First-principles data

[HSE] Pb4S3Se in P4/mmm: computed band gap = 0.6 eV
[LDA] Al5P2As2Sb in I-4m2: bulk modulus = 76 GPa
[GLLB-SC] LiScAs2O7 in C2, monoclinic: electron effective mass = 0.66 m_e
[PET-MAD-S 1.6 (machine-learned potential)] Zn2SeTe in R3m, rhombohedral, (0001) in-plane biaxial strain of -3%: lowest optical phonon at the zone centre (negative if imaginary) = 53.45 cm⁻¹